hydroxylated (001) surface of anatase TiO₂ with 4.7 terminal OH groups per nm², surface O atom (bonded to 2 Ti, and to Ti of the adsorbate; 1.1 Å below the adsorbate-free surface's top heavy atom) beside the adsorbed product of the step O-TiCl3* + H2O → O-TiCl2(OH)* + HCl (earlier: TiCl4 binds at O-H and loses Cl as HCl), at a coverage of 0.78/nm² by PBEsol ΔSCF on r2SCAN+rVV10 geometries (remark: its lab check passed, but had no case like this; the real surface's full reconstruction is left out; the product may have lower forms) → core-level O 1s binding energy (from the vacuum level of the adsorbate-free surface, calibrated to one measured line) 536.00 eV, core-level O 1s binding-energy shift (relative to the substrate's own line) 0.31 eV
non-crystalline Al₂O₃ carrying 7.2 OH per nm² of surface, surface O atom (bonded to H and 2 Al, and to W of the adsorbate; donating an H bond to O; 1.3 Å below the adsorbate-free surface's top heavy atom) beside intact adsorbed W(NtBu)2(NMe2)2, at a coverage of 0.45/nm² by HSE06 ΔSCF on r2SCAN+rVV10 geometries (remark: its lab check passed, but had no case like this; one small patch, and a learned potential made the glass; the surface is metastable, as it has a lower form; at best metastable, as a reacted form is lower) → core-level O 1s binding energy (from the vacuum level of the adsorbate-free surface, calibrated to one measured line) 537.16 eV, core-level O 1s binding-energy shift (relative to the substrate's own line) 1.17 eV
α-cristobalite SiO₂(101) surface with 4.9 single silanol groups per nm², surface O atom (bonded to Si, and to In of the adsorbate; 0.4 Å below the adsorbate-free surface's top heavy atom) beside the adsorbed product of the step O-InCl2* + Sb(SiMe3)3 → O-InCl(Sb(SiMe3)2)* + SiMe3Cl (earlier: InCl3 monomer binds at O-H and loses Cl as HCl), at a coverage of 0.61/nm² by r2SCAN ΔSCF on r2SCAN+rVV10 geometries (remark: its lab check passed, but had no case like this; the product may have lower forms; less sure, as electrons probably drifted into a level that the hole pulls down) → core-level O 1s binding energy (from the vacuum level of the adsorbate-free surface, calibrated to one measured line) 536.04 eV, core-level O 1s binding-energy shift (relative to the substrate's own line) -1.93 eV, final-state (screening) part of the O 1s shift (relative to the substrate's own line) -0.88 eV
hydroxylated wurtzite ZnO(0001), with 5.6 bridging OH per nm², surface O atom (bonded to H and Zn; accepting an H bond from O; 0.2 Å above the adsorbate-free surface's top heavy atom) beside the adsorbed product of the step O-H* + SnBr4 → O-SnBr3* + HBr, coverage 0.92 per nm² by HSE06 ΔSCF on r2SCAN+rVV10 geometries (remark: its lab check passed, but had no case like this; the slab has an unscreened polarization field; the slab's own field lowers the top's lines by roughly 0.2 eV against the substrate's; the product may have lower forms) → core-level O 1s binding energy (from the vacuum level of the adsorbate-free surface, calibrated to one measured line) 534.20 eV, core-level O 1s binding-energy shift (relative to the substrate's own line) 1.08 eV
clean Pt(111), O atom (in C4O4W; bonded to C; one of 4 alike) of the adsorbed product of the step W(CO)5* → W(CO)4* + CO* (earlier: W(CO)6 dissociates at its bond to CO), at a coverage of 0.94/nm² by PBEsol ΔSCF on r2SCAN+rVV10 geometries (remark: its lab check passed, but had no case like this; the program warned about the relaxation's electronic state; the product may have lower forms) → core-level O 1s binding energy (from the Fermi level, calibrated to one measured line) 531.66 eV
clean Mo(110), O atom (bonded to C and Hf) of intact adsorbed Hf(OtBu)4, at a coverage of 0.65/nm² by PBEsol ΔSCF on r2SCAN+rVV10 geometries (remark: its lab check passed, but had no case like this) → core-level O 1s binding energy (from the Fermi level, calibrated to one measured line) 531.19 eV
hydroxylated (1̄11) surface of monoclinic HfO₂ (2.3 terminal OH/nm², 2.3 bridging OH/nm², 2.3 H₂O/nm²), surface O atom (bonded to H and Hf, and to Mo of the adsorbate; accepting an H bond from O; 0.3 Å below the adsorbate-free surface's top heavy atom) beside intact adsorbed MoF6, at a coverage of 0.76/nm² by r2SCAN ΔSCF on r2SCAN+rVV10 geometries (remark: its lab check passed, but had no case like this; a bond of the surface opens) → core-level O 1s binding energy (from the vacuum level of the adsorbate-free surface, calibrated to one measured line) 537.16 eV, core-level O 1s binding-energy shift (relative to the substrate's own line) 2.42 eV, initial-state part of the O 1s shift (relative to the substrate's own line) 1.85 eV, final-state (screening) part of the O 1s shift (relative to the substrate's own line) 0.57 eV
hydroxylated m-ZrO₂(001) at a bridging OH coverage of 7.5 nm⁻², O atom (in C5H7O2; bonded to C; accepting 2 H bonds from O) of reacted acetylacetone (enol) (split into C5H7O2 (on Zr) and H (on O)), at a coverage of 0.93/nm² by HSE06 ΔSCF on r2SCAN+rVV10 geometries (remark: its lab check passed, but had no case like this; other products may be lower) → core-level O 1s binding energy (from the vacuum level of the adsorbate-free surface, calibrated to one measured line) 536.02 eV, core-level O 1s binding-energy shift (relative to the substrate's own line) 0.98 eV
non-crystalline Ta₂O₅ carrying 4.7 OH per nm² of surface, surface O atom (bonded to 2 Ta, and to Ta of the adsorbate; 2.0 Å below the adsorbate-free surface's top heavy atom) beside the adsorbed product of the step O-H* + O-TaCl4* → (O)2TaCl3* + HCl (earlier: TaCl5 binds at O-H and loses Cl as HCl), at a coverage of 0.79/nm² by HSE06 ΔSCF on r2SCAN+rVV10 geometries (remark: its lab check passed, but had no case like this; one small patch, and a learned potential made the glass; the surface is metastable, as it has a lower form; the product may have lower forms) → core-level O 1s binding energy (from the vacuum level of the adsorbate-free surface, calibrated to one measured line) 534.83 eV, core-level O 1s binding-energy shift (relative to the substrate's own line) -0.49 eV
Si(100)(2×1) with 0.5 ML OH and 0.5 ML H paired on each dimer, with OH confined to one side of the row, surface O atom (bonded to H, and to Si of the adsorbate; donating an H bond to O; 0.6 Å above the adsorbate-free surface's top heavy atom) beside reacted SiCl2 (turned into Cl2HOSi (with OH from the slab, on Si)), at a coverage of 0.85/nm² by PBEsol ΔSCF on r2SCAN+rVV10 geometries (remark: its lab check passed, but had no case like this; the surface is metastable, as it has a lower form; other products may be lower) → core-level O 1s binding energy (from the vacuum level of the adsorbate-free surface, calibrated to one measured line) 536.46 eV
clean Al(111), O atom (bonded to C, and to Al of the surface; one of 2 alike) of intact adsorbed CO2, at a coverage of 0.91/nm² by r2SCAN ΔSCF on r2SCAN+rVV10 geometries (remark: its lab check passed, but had no case like this; at best metastable, as a reacted form is lower) → core-level O 1s binding energy (from the Fermi level, calibrated to one measured line) 531.11 eV
bare Pd(111), O atom (bonded to Mo, and to Pd of the surface) of intact adsorbed MoO2Cl2, coverage 0.95 per nm² by PBEsol ΔSCF on r2SCAN+rVV10 geometries (remark: its lab check passed, but had no case like this; at best metastable, as a reacted form is lower) → core-level O 1s binding energy (from the Fermi level, calibrated to one measured line) 529.99 eV
HfO₂ (monoclinic, (001) orientation) between TiN(111) electrode layers, O atom (bonded to 3 Hf at 2.05 to 2.11 Å; 2.5 Å from the defect's centre; 3.3 Å into the monoclinic HfO2(001) from the electrode's outer plane) at interstitial O (0.9 Å outside the electrode's outer plane) in a stack by LAK ΔSCF on r2SCAN geometries (remark: atoms' shifts narrowly missed their lab check; one small model of the interface; the oxide's binding energies are probably too high) → core-level O 1s binding energy (from the Fermi level, calibrated to one measured line) 531.28 eV
clean (100) surface of germanium with p(2×2) ordering of buckled dimers, O atom (bonded to 2 O) of intact adsorbed O3, at a coverage of 0.78/nm² by PBEsol ΔSCF on r2SCAN+rVV10 geometries (remark: at best metastable, as a reacted form is lower; less sure, as electrons probably drifted into a level that the hole pulls down) → core-level O 1s binding energy (from the vacuum level of the adsorbate-free surface, calibrated to one measured line) 537.96 eV
clean Cu(111), O atom (bonded to 3 Cu of the surface) of the adsorbed product of the step MoO2Cl2 → MoOCl2* + O*, at a coverage of 1.14/nm² by r2SCAN ΔSCF on r2SCAN+rVV10 geometries (remark: its lab check passed, but had no case like this; not fully relaxed in its magnetic state; the product may have lower forms) → core-level O 1s binding energy (from the Fermi level, calibrated to one measured line) 528.71 eV
(111) surface of TiN with a full NH overlayer where the next nitrogen layer would lie, O atom (bonded to C) of intact adsorbed CO, at a coverage of 1.08/nm² by RPBE ΔSCF on r2SCAN+rVV10 geometries (remark: its lab check passed, but had no case like this; an idealized termination; a bond of the surface opens; the hole is probably overscreened in this small cell) → core-level O 1s binding energy (from the Fermi level, calibrated to one measured line) 533.60 eV
TiN(001)–amorphous SiO₂–TiN(001) junction with O added at an areal density of 1.7 nm⁻², O atom (bonded to 2 Si at 1.61 to 1.66 Å with an angle of 134°; 2.6 Å from the defect's centre; 3.7 Å into the amorphous SiO2 from the electrode's outer plane) at an O vacancy (3.9 Å into the amorphous SiO2 from the electrode's outer plane) in a stack by r2SCAN ΔSCF (remark: atoms' shifts narrowly missed their lab check; one small model of the interface; the oxide's binding energies are probably too high) → core-level O 1s binding energy (from the Fermi level, calibrated to one measured line) 532.63 eV
bare bixbyite Y2O3(111), surface O atom (bonded to H and 3 Y; 0.2 Å above the adsorbate-free surface's top heavy atom) beside reacted HBr (split into Br (on Y) and H (on O)), coverage 0.52 per nm² by PBEsol ΔSCF on r2SCAN+rVV10 geometries (remark: its lab check passed, but had no case like this; other products may be lower) → core-level O 1s binding energy (from the vacuum level of the adsorbate-free surface, calibrated to one measured line) 536.47 eV, core-level O 1s binding-energy shift (relative to the substrate's own line) 2.43 eV
bare InAs (110) substrate, O atom (in CH3O; bonded to C, and to In of the surface) of the adsorbed product of the step MeOH → OMe* + H* (MeOH dissociates at a bond to H), at a coverage of 0.64/nm² by PBEsol ΔSCF on r2SCAN+rVV10 geometries (remark: its lab check passed, but had no case like this; the product may have lower forms) → core-level O 1s binding energy (from the vacuum level of the adsorbate-free surface, calibrated to one measured line) 534.60 eV
bare Si₀.₅Ge₀.₅(100) slab with surface dimers buckled in a p(2 × 2) pattern, O atom (bonded to H and C) of intact adsorbed acetylacetone (enol), at a coverage of 0.82/nm² by PBEsol ΔSCF on r2SCAN+rVV10 geometries (remark: one random arrangement of the alloy) → core-level O 1s binding energy (from the vacuum level of the adsorbate-free surface, calibrated to one measured line) 537.01 eV
amorphous Al2O3 between TaN(001) electrodes, O atom (bonded to 1 Al at 1.71 Å and 1 Ta at 1.90 Å with an angle of 139°; 2.0 Å into the amorphous Al2O3 from the electrode's outer plane) in a stack by r2SCAN ΔSCF (remark: atoms' shifts narrowly missed their lab check; one small model of the interface; the stack has a lower, rebuilt form; the oxide's binding energies are probably too high) → core-level O 1s binding energy (from the Fermi level, calibrated to one measured line) 530.86 eV
orthorhombic Hf0.5Zr0.5O2 between W(001) electrodes with 6.0 more O per nm², O atom (bonded to 2 Zr at 2.13 to 2.23 Å and 2 Hf at 2.16 to 2.23 Å; 2.8 Å from the defect's centre; 4.1 Å into the orthorhombic Hf0.5Zr0.5O2 from the electrode's outer plane that the polarization points towards) at interstitial F (2.5 Å into the orthorhombic Hf0.5Zr0.5O2 from the electrode's outer plane that the polarization points towards) in a stack by PBEsol ΔSCF on r2SCAN geometries (remark: atoms' shifts narrowly missed their lab check; one small model of the interface; the stack has a lower, rebuilt form; includes a wider rearrangement of the stack; the oxide's binding energies are probably too high) → core-level O 1s binding energy (from the Fermi level, calibrated to one measured line) 531.05 eV
hydroxylated rutile SnO2(110), with 4.7 terminal OH and 4.7 bridging OH per nm², surface O atom (bonded to Sn, and to Ti of the adsorbate; level with the adsorbate-free surface's top heavy atom) beside the adsorbed product of the step O-H* + TiCl4 → O-TiCl3* + HCl, coverage 0.78 per nm² by PBEsol ΔSCF on r2SCAN+rVV10 geometries (remark: its lab check passed, but had no case like this; the product may have lower forms) → core-level O 1s binding energy (from the vacuum level of the adsorbate-free surface, calibrated to one measured line) 535.64 eV, core-level O 1s binding-energy shift (relative to the substrate's own line) -0.30 eV
(2×2)-O/Ru(0001) (0.25 ML, hcp hollow), O atom (bonded to C, and to Ru of the surface; one of 3 alike) of intact adsorbed Co(CO)3(NO), at a coverage of 0.99/nm² by RPBE ΔSCF on r2SCAN+rVV10 geometries (remark: its lab check passed, but had no case like this) → core-level O 1s binding energy (from the Fermi level, calibrated to one measured line) 530.99 eV
cubic (zinc-blende) ZnS(110) with a 1:1 H₂S:top-layer Zn ratio, one third of the H₂S split to SH + H, O atom (bonded to S and Zn of the surface) of reacted O3 (split into HO2 (with H from the slab, on S) and HOS (with SH from the slab, on Zn)), at a coverage of 0.82/nm² by PBEsol ΔSCF on r2SCAN+rVV10 geometries (remark: its lab check passed, but had no case like this; the surface is metastable, as it has a lower form; other products may be lower) → core-level O 1s binding energy (from the vacuum level of the adsorbate-free surface, calibrated to one measured line) 537.55 eV
W(110)–monoclinic HfO₂(010)–W(110) junction with O added at an areal density of 5.6 nm⁻², O atom (bonded to 3 Hf at 2.02 to 2.12 Å; 2.2 Å from the defect's centre; 3.8 Å into the monoclinic HfO2(010) from the electrode's outer plane) at an O vacancy (1.9 Å into the monoclinic HfO2(010) from the electrode's outer plane) in a stack by r2SCAN ΔSCF (remark: atoms' shifts narrowly missed their lab check; one small model of the interface; the oxide's binding energies are probably too high) → core-level O 1s binding energy (from the Fermi level, calibrated to one measured line) 530.69 eV
non-crystalline InGaZnO₄ carrying 6.9 OH per nm² of surface, surface O atom (bonded to Ga, and to Sn of the adsorbate; 0.7 Å above the adsorbate-free surface's top heavy atom) beside the adsorbed product of the step O-H* + O-Sn(NMe2)3* → (O)2Sn(NMe2)2* + HNMe2 (earlier: Sn(NMe2)4 binds at O-H and loses NMe2 as HNMe2), at a coverage of 0.86/nm² by PBEsol ΔSCF on r2SCAN+rVV10 geometries (remark: its lab check passed, but had no case like this; one small patch, and a learned potential made the glass; the surface is metastable, as it has a lower form; the product may have lower forms) → core-level O 1s binding energy (from the vacuum level of the adsorbate-free surface, calibrated to one measured line) 534.71 eV, core-level O 1s binding-energy shift (relative to the substrate's own line) 0.07 eV
bare InP (110) substrate, O atom (bonded to Mo, and to In of the surface; one of 2 alike) of intact adsorbed MoO2Cl2, at a coverage of 0.68/nm² by r2SCAN ΔSCF on r2SCAN+rVV10 geometries (remark: its lab check passed, but had no case like this; less sure, as electrons probably drifted into a level that the hole pulls down) → core-level O 1s binding energy (from the vacuum level of the adsorbate-free surface, calibrated to one measured line) 535.79 eV
hydroxylated bixbyite In2O3(111), with 3.4 bridging OH per nm², surface O atom (bonded to 3 In, and to Ga of the adsorbate; 0.4 Å below the adsorbate-free surface's top heavy atom) beside the adsorbed product of the step O-GaEt2* + H2O → O-GaEt(OH)* + C2H6 (earlier: GaEt3 binds at O-H and loses Et as C2H6), coverage 0.56 per nm² by r2SCAN ΔSCF on r2SCAN+rVV10 geometries (remark: its lab check passed, but had no case like this; the product may have lower forms) → core-level O 1s binding energy (from the vacuum level of the adsorbate-free surface, calibrated to one measured line) 534.36 eV, core-level O 1s binding-energy shift (relative to the substrate's own line) 0.49 eV, initial-state part of the O 1s shift (relative to the substrate's own line) 0.21 eV, final-state (screening) part of the O 1s shift (relative to the substrate's own line) 0.28 eV
clean β-Si₃N₄(101̄0) slab, O atom (bonded to C, and to Si of the surface) of intact adsorbed acetic acid, at a coverage of 0.76/nm² by HSE06 ΔSCF on r2SCAN+rVV10 geometries (remark: its lab check passed, but had no case like this; at best metastable, as a reacted form is lower; a bond of the surface opens) → core-level O 1s binding energy (from the vacuum level of the adsorbate-free surface, calibrated to one measured line) 536.90 eV
hydroxylated (0001) surface of hexagonal La₂O₃ with 10.0 OH groups per nm², O atom (in C6H17HfN2O; bonded to H and Hf, and to La of the surface; accepting an H bond from O) of the adsorbed product of the step O-Hf(NEtMe)3* + H2O → O-Hf(NEtMe)2(OH)* + HNEtMe (earlier: Hf(NEtMe)4 binds at O-H and loses NEtMe as HNEtMe), at a coverage of 0.83/nm² by PBEsol ΔSCF on r2SCAN+rVV10 geometries (remark: its lab check passed, but had no case like this; one of several forms of this termination; the surface is metastable, as it has a lower form; the product may have lower forms; a little less sure, as it converged slowly) → core-level O 1s binding energy (from the vacuum level of the adsorbate-free surface, calibrated to one measured line) 534.88 eV